We ran hybrid DFT (HSE06) on Zr5C2N3 in P-6m2 and found that its density of states within about 0.2 eV of the Fermi level is 0.315 states/eV per atom.